HSE06, as a correction to r²SCAN+rVV10 run on Tl3In5(OH)16F8 (space group P-1), (001) surface (remark: from the mean of two faces 0.8 eV apart) finished: HSE06 ionization potential of the most stable surface = 8.42 eV, EA (HSE06) = 5.14 eV
HSE06, as a correction to r²SCAN+rVV10 run on LiCd2AlTe4 (space group Pmn21, orthorhombic), (110) surface plane finished: HSE06 ionization potential of the most stable surface = 5.88 eV, EA (HSE06) = 3.40 eV